## Hf-doped CaTiO₃ perovskite (2 Hf replacing Ti per 8 f.u.), one special quasirandom structure, stress-free, space group P21
HSE06 on r²SCAN+rVV10 geometries results
remark: not checked against measurements
calculated band gap: 4.10 eV

## gaseous (cyclopentadienyl)trimethoxotitanium (TiCp(OMe)3), Ti atom (bonded to 3 O and 5 C), free molecule
r²SCAN ΔSCF on r²SCAN+rVV10 geometries results
remark: its calibration, in a metal, may not carry over; less sure for a transition metal in a compound
vacuum-referenced Ti 2p3/2 core-level binding energy calibrated against one experimental peak: 462.14 eV

## Mo(110) (clean surface), O atom (bonded to H and C, and to Mo of the surface; donating an H bond to O) of intact adsorbed acetylacetone (enol), adsorbed at a surface density of 0.89 × 10¹⁴ per cm²
RPBE ΔSCF on r²SCAN+rVV10 geometries results
remark: its lab check passed, but had no case like this
O 1s core-electron binding energy (CEBE) from EF on a scale anchored to one measured line: 532.73 eV

## 4H-CSi (P6₃mc, no. 186), In at the Si position, 4H phase, 1×10²⁰ cm⁻³ defects on Si h sites, charge state -1, without free-carrier scattering, orientationally averaged
HSE06 (partly with r²SCAN force constants) + T-matrix and Boltzmann transport results
remark: the same calculation in r2SCAN missed its lab check on dopants that give free carriers; from a small supercell, whose images affect the defect strongly
LTC at 300 K with the defect modelled solely by its mass difference ΔM: 181 W m⁻¹ K⁻¹

## wurtzite ZnO containing 50 at.% magnesium relative to total cations, (0001) film, 0% epitaxial strain, one Zn₂₄Mg₂₄O₄₈ SQS supercell
r²SCAN+rVV10 results
V/N_cation: 23.44 Å3
c/a ratio: 1.581
mean dimensionless internal parameter, u: 0.3854
σ∥ (mean in-plane stress, tensile positive): 0.0 GPa

## gas-phase dissociation AlH(SMe) → AlH + SMe
CCSD(T)//ωB97X-D3(BJ) results
remark: not checked against measurements
ΔE_diss(0 K): 2.36 eV

## a-In–Ga–Zn–O with cation ratio In:Ga:Zn = 4:1:1, In atom (bonded to 6 O; 3.17 Å from the defect) at interstitial H (charge -1; as a hydroxyl; nearest metals Ga at 2.4 Å, In at 2.6 Å, In at 2.7 Å, In at 2.8 Å and In at 3.2 Å)
r²SCAN results
remark: such values missed their lab check, which had only other elements; a learned potential made the glass; metals trap two of the electrons, and in HSE06 such forms are almost never as stable as charge +1; includes a lasting rearrangement of the glass
¹¹⁵In quadrupolar coupling constant C_Q: -280 MHz
EFG asymmetry parameter η: 0.31

## (2×1) Si(100) with H on every dimer atom, one each, etch step (*Si)2(*SiH)GeH + H2O2(g) → (*Si)2GeH(OH) + *SiH(OH) (H2O2 breaking the Ge-Si dimer bond; Ge in place of the reacting Si atom), surface unit cell of 1.18 nm²
r²SCAN+rVV10 results
Ge-O distance of the newly formed bond in the product: 1.83 Å
Si-O distance of the newly formed bond in the product: 1.63 Å

## a-In–Ga–Zn–O with cation ratio In:Ga:Zn = 3:1:2, O atom (bonded to 3 In and 1 Zn; 2.83 Å from the defect) at an O vacancy holding one H (charge +1; as H on metal; the missing O was bonded to 3 In; nearest metals In at 2.0 Å, In at 2.3 Å, In at 2.5 Å, Zn at 3.6 Å and In at 3.7 Å)
r²SCAN results
remark: not checked against measurements; a learned potential made the glass; without the cell's charged background, about 0.2 eV higher per unit of positive charge; with the core hole its sign may differ
O 1s binding energy shift without final-state effects, relative to the O average in the defect-free film: 0.22 eV
initial-state O 1s core-level shift (CLS) from the same atom's binding energy in the pristine structure: 0.30 eV

## amorphous oxide of Ga and Zn in the atomic ratio 1:5, Zn atom (neighbours O at 1.93, 1.97 and 2.03 Å; nearest metal Zn at 2.80 Å; 1.5 Å from the defect) with the most spin in its sphere at an O vacancy (charge +1; the missing O was bonded to 4 Zn; nearest metals Zn at 1.5 Å, Zn at 2.0 Å, Zn at 2.0 Å, Zn at 2.9 Å and Zn at 3.5 Å)
HSE06 on r²SCAN geometries results
remark: not checked against measurements; a learned potential made the glass; the isotropic part lacks core polarization; this form is never the stable one in HSE06
isotropic part of the ⁶⁷Zn hyperfine interaction: 153 MHz
⁶⁷Zn HFC tensor principal value of least magnitude: 141 MHz
⁶⁷Zn hyperfine principal value (intermediate in magnitude): 146 MHz
⁶⁷Zn hyperfine tensor eigenvalue of greatest magnitude: 171 MHz

## gaseous PhCN, name: benzonitrile
r²SCAN-D4//ωB97X-D3(BJ) results
remark: not checked against measurements
first VDE of the corresponding monoanion: 0.35 eV

## adsorbed CH₃O on the silicon-terminated (210) surface of HfSi (indexed with b < c < a)
optB88-vdW//rev-vdW-DF2 results
remark: the same calculation in rev-vdW-DF2 missed its lab check
ΔEf (vs. CH₄(g), H₂O(g), H₂(g)): -0.50 eV

## gas-phase reaction Si(CH2tBu)F3 → SiF3 + CH2tBu
a collision-limit estimate on PBE0-D3(BJ) results
remark: not checked against measurements
upper-limit estimate of log10(k∞ / s⁻¹) at T = 200 °C: -23.8
upper-limit estimate of log10(k∞ / s⁻¹) at T = 300 °C: -16.1
upper-limit estimate of log10(k∞ / s⁻¹) at T = 400 °C: -10.8

## amorphous InGaZnO4 (cooled at 270 K/ps), H atom (neighbours Ga at 1.53 Å (which has 3 O); nearest O at 2.58 and 2.63 Å) at an O vacancy holding one H (charge +1; as H on metal; the missing O was bonded to 1 In and 3 Zn; nearest metals Zn at 1.9 Å, Zn at 2.3 Å, In at 2.6 Å, Zn at 2.9 Å and Ga at 3.2 Å)
r²SCAN results
remark: such values missed their lab check, which had only other elements; a learned potential made the glass; includes a lasting rearrangement of the glass
²H quadrupole coupling constant C_Q: 0.089 MHz
EFG asymmetry parameter η: 0.01

## Al3Sc (Pm-3m), Hf on Al's site
RPBE results
remark: not checked against measurements
formation energy relative to the most stable Hf site in the extreme Al-rich limit, where a native defect has zero formation energy: 3.08 eV
formation energy relative to the most stable Hf site in the extreme Sc-rich limit, where a native defect has zero formation energy: 0.11 eV
formation energy relative to the most stable Hf site, at the midpoint of the chemical potential range: 1.60 eV

## C₂H₅* dissociation into CH₃* and CH₂* on Cu(111)
RPBE//rev-vdW-DF2 results
intrinsic activation energy of the surface step, from the adsorbed reactant: 1.67 eV